Simulation summary

Task: estimate the r2SCAN+rVV10 result for BaPd2InSb in P4/nmm.
Answer: plasma frequency 4.00 eV, rms Fermi velocity 6.65 ×10⁵ m/s, resistivity times mean free path 21.4 ×10⁻¹⁶ Ω m², lowest plasma frequency 1.72 eV, highest plasma frequency 4.75 eV and resistivity times mean free path along best axis 15.3 ×10⁻¹⁶ Ω m²

Task: estimate the r2SCAN meta-GGA result for Zr6SnTe in Pm-3.
Answer: bulk modulus 107 GPa

Q: What does r2SCAN+U+rVV10 give for CsSrFe2Br8 in P-1?
A: The nearest neighbours (Fe–Br) is 2.32 Å, the nearest neighbours (Sr–Br) is 2.94 Å and the nearest neighbours (Cs–Br) is 3.58 Å.

Q: What does r2SCAN+rVV10 give for SrLaAgSe3 in P2_1/m?
A: The formation energy is -1.78 eV per atom.

Q: What does r2SCAN meta-GGA give for CrMnPt6 in P4/mmm?
A: The formation energy is -0.42 eV per atom.

Q: What does r2SCAN shifted to the HSE06 gap give for BaReH9 in Cmcm?
A: The onset of direct absorption at 1 per μm is 5.28 eV, the calculated onset above band gap is 0.18 eV, the onset of direct absorption at 10 per μm is 5.86 eV, the direct absorption at 589 nm is 0.00 per μm and the efficiency of an ideal solar cell 0.5 μm thick by direct absorption is 0.0 %.

Q: What does r2SCAN meta-GGA give for LaYNi3 in Cmcm?
A: The plasma frequency is 2.43 eV, the rms Fermi velocity is 2.18 ×10⁵ m/s, the resistivity times mean free path is 21.8 ×10⁻¹⁶ Ω m², the lowest plasma frequency is 1.56 eV, the highest plasma frequency is 2.89 eV and the resistivity times mean free path along best axis is 15.2 ×10⁻¹⁶ Ω m².

Q: What does r2SCAN meta-GGA give for Li2AgNpS4 in P2/m?
A: The states at the Fermi level per eV per atom of its element (Ag 4d) is 0.20, the states at the Fermi level per eV per atom of its element (Np 6d) is 0.023, the states at the Fermi level per eV per atom of its element (Np 5f) is 0.65 and the states at the Fermi level per eV per atom of its element (S 3p) is 0.23.

Task: estimate the HSE06 hybrid DFT result for Tl3TeCl7 in Cm.
Answer: calculated band gap 2.97 eV

Task: estimate the r2SCAN+U+rVV10 result for AgMnF4·4H2O in P21/m.
Answer: nearest neighbours (O–H) 0.98 Å, nearest neighbours (H–F) 1.48 Å, nearest neighbours (Mn–O) 1.91 Å and nearest neighbours (Ag–O) 2.40 Å

Q: What does r2SCAN meta-GGA give for TlInS2-III in P6_3/mmc?
A: The mean Bader charge (Tl) is 0.61 e, the mean Bader charge (In) is 1.43 e and the mean Bader charge (S) is -1.02 e.

Q: What does r2SCAN meta-GGA give for Zr2Rh4Pd2B in I4/mmm?
A: The interband ε2 (0.5 eV) is 22, the interband ε2 (0.75 eV) is 19, the interband ε2 (1 eV) is 13, the interband ε2 (1.25 eV) is 15, the interband ε2 (1.5 eV) is 32 and the interband ε2 (2 eV) is 27.

Task: estimate the r2SCAN+U result for EuCrGeO5 in Pbam.
Answer: calculated band gap 0.20 eV

Task: estimate the r2SCAN+rVV10 result for Hg2SnSe4 in I-4.
Answer: field gradient Vzz (Sn) -1.66 ×10²¹ V/m², field gradient's asymmetry (Sn) 0.00, field gradient Vzz (Se) 19.5 ×10²¹ V/m² and field gradient's asymmetry (Se) 0.67

Task: estimate the r2SCAN+rVV10 result for C14H20N2NiO8S2 in P-1.
Answer: electron effective mass 3.90 electron masses

Task: estimate the r2SCAN+rVV10 result for Y5Al2Bi2 in Cmce.
Answer: nearest neighbours (Al–Al) 2.75 Å, nearest neighbours (Y–Al) 3.11 Å and nearest neighbours (Y–Bi) 3.21 Å